The reaction HBr(g) → HBr(surface, split or whole) on initially bare α-Al2O3(1-102), after adsorbing 4.1 HBr per nm² (1.22 nm² cell) was studied in r²SCAN+rVV10 (remark: not checked against measurements), where its mean ΔE_rxn from zero up to this coverage equals -2.05 eV and its mean reaction energy between 1.6 nm⁻² and this coverage equals -2.03 eV.